Calculated properties

formula & space group & theory & result & expt. \\
\hline
O3RaSi & #2 & HISS & band gap calculated with HISS 6.20 eV; calculated HISS minimum direct gap minus fundamental gap 0.03 eV & - \\
Ba3In2O3Tl & #51 & DFT (r2SCAN) & formation energy -1.76 eV/atom & - \\
germanium dioxide & #87 & B3LYP, of the electrons alone, at long wavelengths & birefringence 0.128; refractive index 1.815 & GeO2 (amorphous): refractive index = 1.607 (at 589 nm); GeO2 (hexagonal, P3121): size of the birefringence = 0.04 \\
vanadium monosulfide & #194 & r2SCAN+rVV10 & shear modulus 68 GPa; E-modulus 167 GPa & - \\